{"formula": "ordered Ge0.75Si0.25O2", "sg": "P2", "case": "neutral Si_{Ge} center (site 3 of 3), 24-atom supercell, referenced to the pure elements", "xc": "GGA-PBEsol", "formation enthalpy [eV]": -2.97}
{"formula": "TiSnS3Se", "sg": "P3m1", "case": "neutral Se_{Sn} center, 24-atom supercell, referenced to the pure elements", "xc": "DFT-LDA", "remark": "doubtful: it includes the strain energy of another functional's geometry", "formation enthalpy [eV]": 1.60}
{"formula": "NaZnAs", "sg": "P4/nmm", "case": "neutral As-on-Zn antisite, under +2.25% of biaxial strain in the (001) plane, 24-atom cell, from the pure elements", "xc": "DFT-LDA", "remark": "doubtful: it includes the strain energy of another functional's geometry", "formation enthalpy [eV]": 1.63}
{"formula": "ordered InSb0.75As0.25", "sg": "P-43m", "case": "neutral In_{As} center, 32-atom supercell, referenced to the pure elements", "xc": "GGA-PBEsol", "remark": "doubtful", "formation enthalpy [eV]": 1.23}
{"formula": "layered hexagonal aluminum nitride", "sg": "P63/mmc", "case": "neutral Al_{i} center, N-rich case, periodic cell with 48 atoms", "xc": "r²SCAN", "remark": "doubtful: it includes the strain energy of another functional's geometry", "formation enthalpy [eV]": 15.30}
{"formula": "WMoS3Te", "sg": "P3m1", "case": "neutral S_{Mo} center (site 1 of 2), 36-atom supercell, referenced to the pure elements", "xc": "GGA-PBEsol", "remark": "doubtful: it includes the strain energy of another functional's geometry", "formation enthalpy [eV]": 5.74}
{"formula": "Ge2Si3C3Sn2", "sg": "Cm", "case": "neutral V_{Ge} center (3-fold site), 30-atom supercell, referenced to the pure elements", "xc": "GGA-PBEsol", "remark": "doubtful", "formation enthalpy [eV]": 0.53}
{"formula": "SnGe4Si", "sg": "C2", "case": "neutral V_{Sn} center, 24-atom supercell, referenced to the pure elements", "xc": "PET-OMAD-S (machine-learned potential)", "formation enthalpy [eV]": 1.89}
{"formula": "Hg6SSe2Te3", "sg": "P3m1", "case": "neutral V_{Se} center (site 1 of 2), 36-atom supercell, referenced to the pure elements", "xc": "PBEsol+D3(BJ)", "remark": "doubtful: it includes the strain energy of another functional's geometry", "formation enthalpy [eV]": 2.84}
{"formula": "InAl2P3", "sg": "P3m1", "case": "neutral V_{P} center (next to 3 Al and 1 In), 24-atom supercell, referenced to the pure elements", "xc": "GGA-PBE", "formation enthalpy [eV]": 3.51}
{"formula": "cristobalite-type BAsO4", "sg": "I-4", "case": "neutral As vacancy, 30-atom cell, from the pure elements", "xc": "MACE-MPA-0 (machine-learned potential)", "formation enthalpy [eV]": 8.63}
{"formula": "ordered Sn0.25Si0.75", "sg": "Pmn21", "case": "neutral V_{Sn} center, Sn-rich case, periodic cell with 32 atoms", "xc": "GGA-PBEsol", "formation enthalpy [eV]": 2.99}
{"formula": "FeSiAs", "sg": "F-43m", "case": "neutral V_{Si} center, 24-atom supercell, referenced to the pure elements", "xc": "GGA-PBEsol", "formation enthalpy [eV]": 1.30}
{"formula": "TiW2", "sg": "Cmmm", "case": "neutral W_{Ti} center, W-rich case, periodic cell with 36 atoms", "xc": "GGA-PBE", "formation enthalpy [eV]": -0.33}
{"formula": "FeSi-type PtAl", "case": "neutral H_{i} center, 32-atom supercell, referenced to the pure elements", "xc": "GGA-PBE", "formation enthalpy [eV]": 0.84}
{"formula": "Sr2ZrTiO6", "sg": "I4/m", "case": "neutral V_{Sr} center, 40-atom supercell, referenced to the pure elements", "xc": "GGA-PBE", "remark": "doubtful: it includes the strain energy of another functional's geometry", "formation enthalpy [eV]": 8.28}
{"formula": "wurtzite magnesium telluride", "case": "neutral V_{Mg} center, -0.75% biaxial (0001) strain, 36-atom supercell, Mg-rich conditions", "xc": "GGA-PBE", "formation enthalpy [eV]": 3.94}
{"formula": "MgZn5S3Se3", "sg": "P3m1", "case": "neutral V_{Zn} center (site 4 of 5), 36-atom supercell, referenced to the pure elements", "xc": "GGA-PBEsol", "formation enthalpy [eV]": 3.50}
{"formula": "InGaAlSb3", "sg": "P3m1", "case": "neutral V_{Al} center, 24-atom supercell, referenced to the pure elements", "xc": "DFT-LDA", "remark": "doubtful: it includes the strain energy of another functional's geometry", "formation enthalpy [eV]": 2.37}
{"formula": "Nb2CO", "sg": "R-3m", "case": "neutral V_{Nb} center, 28-atom supercell, referenced to the pure elements", "xc": "DFT-LDA", "remark": "doubtful: it includes the strain energy of another functional's geometry", "formation enthalpy [eV]": 1.00}
{"formula": "WMoSi4", "sg": "P2", "case": "neutral W-on-Mo antisite (site 2 of 3), 36-atom cell, from the pure elements", "xc": "PET-MAD-S 1.6 (machine-learned potential)", "formation enthalpy [eV]": 0.59}
{"formula": "SnPbTe2", "sg": "P4/nmm", "case": "neutral Pb_{Te} center (next to 5 Pb and 1 Sn), 32-atom supercell, referenced to the pure elements", "xc": "GGA-PBEsol", "formation enthalpy [eV]": 1.95}
{"formula": "ScAlN2", "sg": "C2/m", "case": "neutral Al vacancy, under +1% of biaxial strain in the (11-20) plane ({110} on the underlying cubic axes), 36-atom cell, from the pure elements", "xc": "DFT-LDA", "remark": "doubtful: it includes the strain energy of another functional's geometry", "formation enthalpy [eV]": 8.12}
{"formula": "W2S2SeTe", "sg": "P3m1", "case": "neutral Se_{Te} center, 24-atom supercell, referenced to the pure elements", "xc": "rev-vdW-DF2", "formation enthalpy [eV]": -1.03}
{"formula": "GaInAsSb", "sg": "R3m", "case": "neutral In vacancy, 28-atom cell, from the pure elements", "xc": "GGA-PBEsol", "remark": "doubtful: it includes the strain energy of another functional's geometry", "formation enthalpy [eV]": 3.29}
{"formula": "SnSi2Ge3", "sg": "P3m1", "case": "neutral Sn_{Ge} center (site 2 of 6), 48-atom supercell, referenced to the pure elements", "xc": "PET-OMat-S (machine-learned potential)", "formation enthalpy [eV]": 0.23}
{"formula": "LuScSbBi", "sg": "R3m", "case": "neutral Li_{i} center, 28-atom supercell, referenced to the pure elements", "xc": "SevenNet-l3i5 (machine-learned potential)", "formation enthalpy [eV]": 0.27}
{"formula": "Hf2Zr2C3N", "sg": "R-3m", "case": "neutral V_{N} center, 32-atom supercell, referenced to the pure elements", "xc": "r²SCAN", "formation enthalpy [eV]": 3.97}
{"formula": "Ni2TlS2", "sg": "I4/mmm", "case": "neutral Tl-on-Ni antisite, 25-atom cell, from the pure elements", "xc": "r²SCAN", "formation enthalpy [eV]": 2.28}
{"formula": "PdSeS", "sg": "Pca21", "case": "neutral V_{Pd} center, 24-atom supercell, referenced to the pure elements", "xc": "PET-OMat-S (machine-learned potential)", "remark": "doubtful: it includes the strain energy of another functional's geometry", "formation enthalpy [eV]": 1.61}
{"formula": "SnPtSe4", "sg": "P-3m1", "case": "neutral Sn-on-Se antisite (next to 3 Sn), 24-atom cell, from the pure elements", "xc": "r2SCAN+D3(BJ)", "formation enthalpy [eV]": 1.67}
{"formula": "3R-ScCuO2", "case": "neutral Li_{i} center, 28-atom supercell, referenced to the pure elements", "xc": "GGA-PBEsol", "formation enthalpy [eV]": 0.41}